Simulation summary

| Crystal | Symmetry | Functional | Result |
|---|---|---|---|
| NiFe3Sb2(PO4)6 | R3 | r²SCAN+U | magnitude of ms(Ni) with SOC 1.72 μB; magnitude of ms(Fe) with SOC 3.99 μB |
| Sr2FeSnO6 | P4/mmm | r²SCAN+U | magnitude of ms(Fe) with SOC 3.47 μB; total ms (with SOC) 4.00 μB per formula unit |